Ca6Ag2Zn intermetallic in Fmmm, no. 69 by r2SCAN → electrons per atom (filled shells, Ag 4d) 9.9, band centre from the Fermi level (filled shells, Ag 4d) -4.95 eV, electrons per atom (filled shells, Zn 3d) 10, band centre from the Fermi level (filled shells, Zn 3d) -7.15 eV
Hf3TiZn2 intermetallic in P4mm, no. 99 by r2SCAN → electrons per atom (filled shells, Hf 5d) 3.3, band centre from the Fermi level (filled shells, Hf 5d) -1.80 eV, electrons per atom (filled shells, Ti 3d) 3.0, band centre from the Fermi level (filled shells, Ti 3d) -1.36 eV, electrons per atom (filled shells, Zn 3d) 9.9, band centre from the Fermi level (filled shells, Zn 3d) -7.37 eV
Mg2ZrPt intermetallic in F-43m, no. 216 by r2SCAN → electrons per atom (filled shells, Zr 4d) 3.7, band centre from the valence band top (filled shells, Zr 4d) -1.69 eV, electrons per atom (filled shells, Pt 5d) 9.0, band centre from the valence band top (filled shells, Pt 5d) -3.40 eV
yttrium aluminum germanide (Y8Al3Ge9) in C2/m, no. 12 by r2SCAN → electrons per atom (filled shells, Y 4d) 2.1, band centre from the Fermi level (filled shells, Y 4d) -2.07 eV, electrons per atom (filled shells, Al 3p) 2.1, band centre from the Fermi level (filled shells, Al 3p) -3.34 eV, electrons per atom (filled shells, Ge 4s) 1.3, band centre from the Fermi level (filled shells, Ge 4s) -8.57 eV
ThGaAl intermetallic in P-6m2, no. 187 by r2SCAN → electrons per atom (filled shells, Ga 4p) 2.3, band centre from the Fermi level (filled shells, Ga 4p) -2.83 eV, electrons per atom (filled shells, Al 3p) 2.0, band centre from the Fermi level (filled shells, Al 3p) -3.03 eV
potassium thallium bromide (KTlBr2) in P4/mmm, no. 123 by r2SCAN+rVV10 → electrons per atom (filled shells, K 3p) 6.0, band centre from the valence band top (filled shells, K 3p) -13.06 eV, electrons per atom (filled shells, Tl 6s) 1.9, band centre from the valence band top (filled shells, Tl 6s) -4.00 eV, electrons per atom (filled shells, Tl 6p) 0.9, electrons per atom (filled shells, Br 4p) 5.6
thallium aluminum sulfide (TlAlS2) in C2/c, no. 15 by r2SCAN+rVV10 → electrons per atom (filled shells, Tl 6s) 1.9, band centre from the valence band top (filled shells, Tl 6s) -4.00 eV, electrons per atom (filled shells, Tl 6p) 0.8, electrons per atom (filled shells, Al 3p) 1.6, electrons per atom (filled shells, S 3p) 4.7, band centre from the valence band top (filled shells, S 3p) -2.30 eV
Ra3Nb2O18P4 in P-1, no. 2 by r2SCAN → electrons per atom (filled shells, Nb 4d) 2.6, band centre from the valence band top (filled shells, Nb 4d) -3.73 eV, electrons per atom (filled shells, P 3p) 1.0, band centre from the valence band top (filled shells, P 3p) -4.72 eV, electrons per atom (filled shells, O 2p) 5.0, band centre from the valence band top (filled shells, O 2p) -2.41 eV
TiVO3 in P1 by r2SCAN+U → electrons per atom (filled shells, Ti 3d) 2.0, band centre from the valence band top (filled shells, Ti 3d) -5.55 eV, electrons per atom (filled shells, V 3d) 3.4, band centre from the valence band top (filled shells, V 3d) -1.70 eV, electrons per atom (filled shells, O 2p) 5.0, band centre from the valence band top (filled shells, O 2p) -5.41 eV
Pb4GaSb3O13 in R3m by r2SCAN → electrons per atom (filled shells, Pb 6s) 1.8, band centre from the valence band top (filled shells, Pb 6s) -5.44 eV, electrons per atom (filled shells, Pb 6p) 1.0, band centre from the valence band top (filled shells, Pb 6p) -3.11 eV, electrons per atom (filled shells, Ga 4s) 0.5, band centre from the valence band top (filled shells, Ga 4s) -5.81 eV
Ta6FeGa2 intermetallic in P-62m, no. 189 by r2SCAN → electrons per atom (filled shells, Ta 5d) 4.0, band centre from the Fermi level (filled shells, Ta 5d) -2.18 eV, electrons per atom (filled shells, Fe 3d) 6.8, band centre from the Fermi level (filled shells, Fe 3d) -2.31 eV, electrons per atom (filled shells, Ga 4s) 1.1, band centre from the Fermi level (filled shells, Ga 4s) -7.30 eV
titanium tin oxide (Ti7Sn3O20) in Cmmm, no. 65 by r2SCAN → electrons per atom (filled shells, Ti 3d) 1.9, band centre from the valence band top (filled shells, Ti 3d) -3.61 eV, electrons per atom (filled shells, Sn 5s) 0.6, band centre from the valence band top (filled shells, Sn 5s) -6.87 eV, electrons per atom (filled shells, Sn 5p) 0.8, band centre from the valence band top (filled shells, Sn 5p) -4.47 eV
lithium gallium molybdenum oxide (LiGaMo2O8) in P-1, no. 2 by r2SCAN → electrons per atom (filled shells, Ga 4s) 0.4, band centre from the valence band top (filled shells, Ga 4s) -6.05 eV, electrons per atom (filled shells, Ga 4p) 0.7, band centre from the valence band top (filled shells, Ga 4p) -4.04 eV, electrons per atom (filled shells, Mo 4d) 3.4, band centre from the valence band top (filled shells, Mo 4d) -3.59 eV
Cu8Ag intermetallic in Immm, no. 71 by r2SCAN → electrons per atom (filled shells, Cu 3d) 9.8, band centre from the Fermi level (filled shells, Cu 3d) -2.93 eV, electrons per atom (filled shells, Ag 4d) 9.8, band centre from the Fermi level (filled shells, Ag 4d) -5.29 eV
Ti4V2Ga3 intermetallic in C2/m, no. 12 by r2SCAN → electrons per atom (filled shells, Ga 4p) 2.6, band centre from the Fermi level (filled shells, Ga 4p) -2.70 eV
La8AuGe5 in I-4 by r2SCAN → electrons per atom (filled shells, La 5d) 2.0, band centre from the Fermi level (filled shells, La 5d) -1.82 eV, electrons per atom (filled shells, La 4f) 0.1, band centre from the Fermi level (filled shells, La 4f) -1.26 eV, electrons per atom (filled shells, Au 5d) 9.5, band centre from the Fermi level (filled shells, Au 5d) -4.98 eV
Rb2K6Hg3O in C2/m by r2SCAN → electrons per atom (filled shells, Rb 4p) 6.0, band centre from the Fermi level (filled shells, Rb 4p) -13.29 eV, electrons per atom (filled shells, K 3p) 5.9, band centre from the Fermi level (filled shells, K 3p) -15.58 eV, electrons per atom (filled shells, Hg 5d) 10, band centre from the Fermi level (filled shells, Hg 5d) -7.64 eV
calcium nickel zinc antimonide (Ca2Ni4ZnSb3) in P-4m2, no. 115 by r2SCAN → electrons per atom (filled shells, Ni 3d) 9.0, band centre from the Fermi level (filled shells, Ni 3d) -1.82 eV, electrons per atom (filled shells, Zn 3d) 10, band centre from the Fermi level (filled shells, Zn 3d) -7.50 eV, electrons per atom (filled shells, Sb 5s) 1.7, band centre from the Fermi level (filled shells, Sb 5s) -10.20 eV
calcium lanthanum iron oxide (CaLaFeO4) in I4mm, no. 107 by r2SCAN+U → electrons per atom (filled shells, La 5d) 1.2, band centre from the valence band top (filled shells, La 5d) -2.93 eV, electrons per atom (filled shells, La 4f) 0.2, band centre from the valence band top (filled shells, La 4f) -2.13 eV, electrons per atom (filled shells, Fe 3d) 5.7, band centre from the valence band top (filled shells, Fe 3d) -5.52 eV
YSc2Au intermetallic in Cmcm, no. 63 by r2SCAN → electrons per atom (filled shells, Y 4d) 2.2, band centre from the Fermi level (filled shells, Y 4d) -1.26 eV, electrons per atom (filled shells, Sc 3d) 1.8, band centre from the Fermi level (filled shells, Sc 3d) -1.22 eV, electrons per atom (filled shells, Au 5d) 9.5, band centre from the Fermi level (filled shells, Au 5d) -5.33 eV
potassium lanthanum neptunium oxide (K2LaNpO6) in Fm-3m, no. 225 by r2SCAN → electrons per atom (filled shells, Np 6d) 1.8, band centre from the valence band top (filled shells, Np 6d) -2.96 eV, electrons per atom (filled shells, Np 5f) 3.5, band centre from the valence band top (filled shells, Np 5f) -1.90 eV, electrons per atom (filled shells, O 2p) 4.6, band centre from the valence band top (filled shells, O 2p) -1.73 eV
Ti2MoPt intermetallic in P4/mmm, no. 123 by r2SCAN → electrons per atom (filled shells, Ti 3d) 2.8, band centre from the Fermi level (filled shells, Ti 3d) -2.02 eV, electrons per atom (filled shells, Mo 4d) 5.6, band centre from the Fermi level (filled shells, Mo 4d) -1.69 eV, electrons per atom (filled shells, Pt 5d) 8.8, band centre from the Fermi level (filled shells, Pt 5d) -4.41 eV
yttrium zirconium telluride (YZrTe3) in P21/m, no. 11 by r2SCAN+rVV10 → electrons per atom (filled shells, Y 4d) 1.9, electrons per atom (filled shells, Zr 4d) 3.0, band centre from the Fermi level (filled shells, Zr 4d) -2.71 eV, electrons per atom (filled shells, Te 5s) 1.7, band centre from the Fermi level (filled shells, Te 5s) -11.61 eV, electrons per atom (filled shells, Te 5p) 4.5
BaCu2Te2O6Cl2 in P21, no. 4 by r2SCAN+U → electrons per atom (filled shells, Te 5p) 1.9, band centre from the valence band top (filled shells, Te 5p) -4.09 eV, electrons per atom (filled shells, Cl 3p) 5.7, band centre from the valence band top (filled shells, Cl 3p) -1.54 eV, electrons per atom (filled shells, O 2p) 5.1, band centre from the valence band top (filled shells, O 2p) -2.72 eV
Ni(NO3)2·4H2O in P-1, no. 2 by r2SCAN+U+rVV10 → electrons per atom (filled shells, O 2p) 4.7, band centre from the valence band top (filled shells, O 2p) -3.81 eV
Zr2Zn2Ga in C2/m by r2SCAN → electrons per atom (filled shells, Ga 4p) 3.0, band centre from the Fermi level (filled shells, Ga 4p) -2.69 eV
La3Pd4Sb4 in Immm by r2SCAN → electrons per atom (filled shells, La 5d) 2.1, band centre from the Fermi level (filled shells, La 5d) -2.39 eV, electrons per atom (filled shells, La 4f) 0.2, band centre from the Fermi level (filled shells, La 4f) -1.87 eV, electrons per atom (filled shells, Pd 4d) 9.4, band centre from the Fermi level (filled shells, Pd 4d) -3.23 eV
Ti2GaC in R3m by r2SCAN → electrons per atom (filled shells, C 2p) 3.3, band centre from the Fermi level (filled shells, C 2p) -3.49 eV
Sc5TiCu6 intermetallic in Immm, no. 71 by r2SCAN → electrons per atom (filled shells, Sc 3d) 2.0, band centre from the Fermi level (filled shells, Sc 3d) -1.93 eV, electrons per atom (filled shells, Ti 3d) 3.0, band centre from the Fermi level (filled shells, Ti 3d) -1.81 eV, electrons per atom (filled shells, Cu 3d) 9.7, band centre from the Fermi level (filled shells, Cu 3d) -3.45 eV
silver tantalum niobium sulfide (AgTaNbS4) in P3m1, no. 156 by r2SCAN+rVV10 → electrons per atom (filled shells, Ag 4d) 9.8, band centre from the Fermi level (filled shells, Ag 4d) -4.55 eV, electrons per atom (filled shells, Ta 5d) 3.9, electrons per atom (filled shells, Nb 4d) 4.1, electrons per atom (filled shells, S 3p) 4.5, band centre from the Fermi level (filled shells, S 3p) -3.83 eV
Ba3AlBi3 intermetallic in Cmce, no. 64 by r2SCAN+rVV10 → electrons per atom (filled shells, Ba 5p) 6.0, band centre from the valence band top (filled shells, Ba 5p) -13.73 eV, electrons per atom (filled shells, Al 3p) 2.1, electrons per atom (filled shells, Bi 6s) 1.7, band centre from the valence band top (filled shells, Bi 6s) -10.08 eV, electrons per atom (filled shells, Bi 6p) 4.5
Ba2Au6GaAl in C2/m by r2SCAN → electrons per atom (filled shells, Ba 5p) 6.0, band centre from the Fermi level (filled shells, Ba 5p) -14.13 eV, electrons per atom (filled shells, Au 5d) 9.7, band centre from the Fermi level (filled shells, Au 5d) -4.68 eV, electrons per atom (filled shells, Ga 4s) 1.4, band centre from the Fermi level (filled shells, Ga 4s) -7.13 eV